First-principles data

According to ωB97X-D3(BJ), the gas-phase ligand exchange TiH(N(CH3)2)2Cl + SiH4 → TiH2(N(CH3)2)2 + SiH3Cl has a distance between the newly bonded Ti and H atoms in the first product of 1.72 Å, a MBO(Ti–H) for the new bond in the first product of 0.94, a Hirshfeld charge of Ti in the first product of 0.42 e, a length of the newly formed Si–Cl bond in the second product of 2.05 Å, a Mayer bond order of the new Si-Cl bond in the second product of 1.13 and a net charge on Si in the second product from Hirshfeld population analysis of 0.34 e.